Computed values

formula & case & method & remark & segregation energy from a substitutional site in bulk RhAl (negative if bound) [eV] \\
\hline
S substituting for Rh at the Σ5 (310)[001] symmetric tilt grain boundary in RhAl with the CsCl structure & substituting for Rh 0.9 Å from the boundary plane, one solute atom per 0.84 nm² & r2SCAN & not checked against measurements & -2.21 \\